Calculated properties

compound; space group; method; remark; result; lab value
CsLiSe (cesium lithium selenide); P213, no. 198; r2SCAN; -; "ρ 3.99 g/cm^3; formation energy with respect to competing phases 36 meV/atom; cohesive energy Ec 2.94 eV/atom"; -
LiFeO2 (lithium iron oxide); P4/mmm, no. 123; r2SCAN+U; -; "maximum magnetic moment on an individual atom 3.85 μ_B; spontaneous magnetization 0.00 T; E(lowest non-FM order) − E(FM) -252 meV per magnetic atom"; LiFeO2 (tetragonal, I41/amd): ordered moment = 4.5 μB (for Fe, 77 K)
Nd5As2Te; I4/mcm, no. 140; PBE; 4f moments left out; net magnetic moment μ 0.05 Bohr magnetons per atom; -
SrLuRu4Ge4 (strontium lutetium ruthenium germanide); P4/mmm, no. 123; r2SCAN; -; E_form -0.59 eV/atom; -
(SeOCl2)(PO2Cl3); P1; r2SCAN+rVV10; -; net magnetic moment μ 0.00 Bohr magnetons per atom; -
intermetallic V3MnOs2Be2; C2, no. 5; r2SCAN; -; "maximum magnetic moment on an individual atom 2.22 μ_B; spontaneous magnetization 0.08 T; magnitude of the spin polarization at the Fermi level 2 %"; -
MgNiO3 (magnesium nickel oxide); R-3, no. 148; r2SCAN+U; -; ρ 4.68 g/cm^3; -
CuCoSCl; I212121, no. 24; r2SCAN; -; E_form -0.53 eV/atom; -
Bi3Al2Te3Br9; Cm, no. 8; r2SCAN+D4; -; atomic volume 36.2 Å3/atom; -
Ba4Fe4O11 (barium iron oxide); Cmmm, no. 65; r2SCAN+U; -; net magnetic moment μ 0.00 Bohr magnetons per atom; -
Pd4Al3Si (palladium aluminum silicide); R3, no. 146; r2SCAN; -; atomic volume 14.2 Å3/atom; -
intermetallic Cs3SrInPb3; Cmc21, no. 36; r2SCAN; -; atomic volume 48.1 Å3/atom; -